1. the reaction NH3* → NH2* + H* on Mo(110) precovered with 2.3 acac per nm², 1.75 nm² cell, acac: acetylacetonate: r2SCAN+rVV10//rev-vdW-DF2 (remark: the same calculation in rev-vdW-DF2 missed its lab check on clean surfaces' barriers; the layer has a lower arrangement that the search missed) forward activation barrier from the adsorbed reactant 0.60 eV
2. the reaction CC(O)CC(O)O* → OC(O)CCO* + C* on Ir(100): r2SCAN+rVV10//rev-vdW-DF2 (remark: the same calculation in rev-vdW-DF2 missed its lab check) forward activation barrier from the adsorbed reactant 0.96 eV
3. reaction Ru(C2H5)Cp(CO)2* → Ru(cyclo[CCHCHCHCH])(C2H5)(CO)2* + H* on Ru(10-15) precovered with 1.8 (Cp) per nm², 1.69 nm² of surface per periodic cell: r2SCAN+rVV10//rev-vdW-DF2 (remark: the same calculation in rev-vdW-DF2 missed its lab check on clean surfaces' barriers) forward activation barrier from the adsorbed reactant 0.06 eV, transition-state energy referenced to the vapour-phase reactant -3.49 eV
4. step CH$_{3}$OH* → CH$_{3}$* + OH* on the (211) surface of rhodium precovered with 1.7 (EtCp) per nm², 1.78 nm² of surface per periodic cell: optB88-vdW//rev-vdW-DF2 (remark: the same calculation in rev-vdW-DF2 missed its lab check on clean surfaces' barriers; a lower path, on which other bonds change too, may exist) forward activation barrier from the adsorbed reactant 1.49 eV, reverse activation barrier from the separately adsorbed products 2.36 eV, transition-state energy referenced to the vapour-phase reactant 0.68 eV
5. SiH$_{3}$Cl(ads) → SiH$_{3}$(ads) + Cl(ads) on iPr-dad-precovered (0.6 nm⁻²) Ni/Si-terminated NiSi(111), 1.54 nm² cell, iPr-dad: 1,4-diisopropyl-1,4-diazabutadiene: r2SCAN+rVV10//rev-vdW-DF2 (remark: the same calculation in rev-vdW-DF2 missed its lab check on clean surfaces' barriers; an adsorbed state may be short-lived; the saddle is mainly another motion than the bond's breaking; further bonds break past the saddle) forward activation barrier from the adsorbed reactant 0.11 eV
6. CH$_{3}$CH* dissociation to CH$_{2}$CH* and H* on C54-phase TiSi$_{2}$(131) with mixed Si/Ti termination (indexed with a < b < c): rev-vdW-DF2 (remark: this method missed its lab check) forward activation barrier from the adsorbed reactant 0.66 eV
7. Cl transfer from Al(CH$_{3}$CH(CH$_{2}$)CH$_{3}$)2Cl* to the Al/Ru-terminated RuAl(110) surface to give Al(CH$_{3}$CH(CH$_{2}$)CH$_{3}$)2* and Cl*: r2SCAN+rVV10//rev-vdW-DF2 (remark: the same calculation in rev-vdW-DF2 missed its lab check; the slab's lower magnetic state isn't used) forward activation barrier from the adsorbed reactant 0.35 eV, transition-state energy referenced to the vapour-phase reactant -2.61 eV
8. reaction Cu(hfac)(cod)* → Cu(cyclo[CH2CH2CHCHCH2CHCHCH])(hfac)* + H* on Al-terminated θ-CuAl2(001) precovered with 21.9 Cu per nm², 1.83 nm² cell, cod: 1,5-cyclooctadiene, hfac: hexafluoroacetylacetonate: optB88-vdW//rev-vdW-DF2 (remark: the same calculation in rev-vdW-DF2 missed its lab check on clean surfaces' barriers; the surface itself rearranges; the layer rearranges into a lower form than its reference; an adsorbed state may be short-lived; it may split as it lands; the barrier may be far too high, as the path may not begin at the reactant's lowest pose; counts from the reactant's rearranged layer; the top may be too high, as its layer is in a higher form than the reactant's; the layer is metastable) forward activation barrier from the adsorbed reactant 1.22 eV